First-principles data

Task: estimate the r2SCAN+rVV10 and r2SCAN result for Ge₃TeSe₂ (No. 156).
Answer: C11 106 GPa, C12 25.9 GPa, C13 24.1 GPa, C33 38.5 GPa, C44 35.0 GPa and C14 22.1 GPa

Q: What does r2SCAN+rVV10 and r2SCAN give for ZnSr₂AsP (No. 36)?
A: The C44 is 26.5 GPa, the C55 is 39.8 GPa and the C66 is 40.0 GPa.